Calculated properties

## tetragonal Ba₂ThF₈ (I4/mmm)
r2SCAN meta-GGA results
average Bader volume per Ba atom: 24.9 Å³
average Bader volume per Th atom: 17.3 Å³
average Bader volume per F atom: 16.4 Å³